Calculated properties

* C on O's site in a stack of monoclinic HfO2(010) between TiN(001) electrodes, 2.2 Å from the outermost atomic plane of the electrode at interface 1, coordinated by 3 Hf and 1 Ti, 9.4×10¹³ cm⁻²: LAK (remark: one site in one model; includes another atom's leaving its site; includes a wider rearrangement of the stack; not checked against measurements) energy of formation with respect to graphite and isolated O2 molecules, with the Fermi level set by the electrode 4.61 eV
* N on O's site in a stack of monoclinic ZrO2(010) between TiN(001) electrodes, in monoclinic ZrO2, 9.8 Å from the outermost electrode layer at interface 1, site with 3 Zr nearest neighbours, areal density 9.2×10¹³ cm⁻²: LAK (remark: one site in one model; not checked against measurements) E^f at E_F of the metal electrode, vs. N2 and O2 molecules 3.03 eV